DFT results

Task: estimate the PBEsol+SOC result for tetragonal H5K3Pt (No. 127).
Answer: computed maximum bandgap in the neighbourhood of the Fermi energy 2.937 eV and computed energy gap between occupied and unoccupied states 2.937 eV

Q: What does DFT-LDA give for a neutral Zn vacancy in ZnN2O6 (Pa-3) (36-atom cell)?
A: The net spin magnetic moment per cell is 2 μB and the maximum spin magnetic moment on a single atom is 0.134 μB.

Task: estimate the HISS result for a sheet of ScSeCl (Pmmn) (2 layers).
Answer: electron affinity (EA) 4.15 eV

Q: What does DFT-LDA give for Pb substituting for Ir in Sr4IrO6 (R-3c) (1 in 4) (remark: doubtful: it includes the strain energy of another functional's geometry)?
A: The energy of substitution is 0.77 eV.